DFT results

Cu₃PS₄ (I4̄2m, #121), hydrogen interstitial by r2SCAN, against HSE06's band edges → EC − ED 1.04 eV, acceptor level above the VBM 1.08 eV, ionization energy of the deepest defect level, measured from the nearer band edge 1.04 eV, E_f(H_i⁺, EF = E_VBM) 0.90 eV
AlY₉Sb₈ (P3̄1m, #162) by a learned potential, on a structure that the potential relaxed and DFT didn't → volume after relaxation with a machine-learning interatomic potential instead of DFT 28.73 A^3/atom, MLIP formation energy (MLIP-relaxed structure, no DFT relaxation) -1.168 eV per atom, energy relative to competing phases from a machine-learning potential, on a geometry optimized with the potential but not with DFT 89 meV/atom